Calculated properties

r2SCAN molecular dynamics run on Si(111), with one H on each top Si atom, one impact of a neutral 25 eV Ar atom, incident along the normal, aimed at a point 0.1 Å from the highest Si atom, on a line that passes 0.10 Å from H 1.5 Å above the top and 0.10 Å from Si at the top, slab at 0 K, depths below the host's highest atom, negative above it (remark: one trajectory, not a mean) finished: E_kin of the projectile at 35.1 fs = 8.60 eV, E_kin of the projectile at 46.7 fs = 3.69 eV, E_kin of the projectile at 112.8 fs = 0.01 eV, E_kin of the projectile at 195.2 fs = 0.23 eV, E_kin of the projectile at 273.1 fs = 2.47 eV, E_kin of the projectile at 308.8 fs = 2.54 eV
r2SCAN molecular dynamics run on bare (111) face of Cu, one impact of a neutral 75 eV Ar atom, at normal incidence, aiming point 0.1 Å from the center of the largest gap between surface atoms, line of incidence 1.36 and 1.47 Å from two surface Cu atoms, substrate at 0 K, depths relative to the highest substrate atom, positive into the substrate (remark: one trajectory, not a mean) finished: E_kin of the projectile at 22.7 fs = 40.63 eV, E_kin of the projectile at 27.3 fs = 41.30 eV, E_kin of the projectile at 48.4 fs = 2.59 eV, E_kin of the projectile at 137.6 fs = 1.36 eV, E_kin of the projectile at 243 fs = 3.57 eV, E_kin of the projectile at 303.9 fs = 3.84 eV
r2SCAN molecular dynamics run on low-cristobalite SiO2(101) carrying 4.9 non-geminal silanols per nm², with 4.9 HCl per nm² added, one impact of a neutral 50 eV Ar atom, perpendicular incidence, aimed 0.1 Å off the highest Si atom, path 1.42 Å from Cl (2.3 Å above the top) and 0.07 Å from H (0.8 Å above the top), substrate at 0 K, depths from the host's highest atom, positive downward, negative above (remark: one trajectory, not a mean) finished: E_kin of the projectile at 27.3 fs = 34.62 eV, E_kin of the projectile at 33.3 fs = 21.75 eV, E_kin of the projectile at 79.1 fs = 12.66 eV, E_kin of the projectile at 199.3 fs = 1.49 eV, E_kin of the projectile at 354.4 fs = 1.71 eV, E_kin of the projectile at 501.3 fs = 1.88 eV
r2SCAN molecular dynamics run on chlorinated monoclinic HfO2(-111), with 2.3 terminal Cl and 6.9 bridging Cl per nm², one impact of a neutral 15 eV Ar atom, incident along the normal, aimed at a point 0.1 Å from the highest atom, which is Cl, on a line that passes 0.07 Å from Cl 2.1 Å above the top and 0.70 Å from Hf 0.2 Å below the top, slab at 0 K, depths below the host's highest atom, negative above it (remark: the total energy wasn't well conserved; one trajectory, not a mean) finished: E_kin of the projectile at 98.8 fs = 0.70 eV, E_kin of the projectile at 133.9 fs = 0.71 eV, E_kin of the projectile at 166.9 fs = 0.71 eV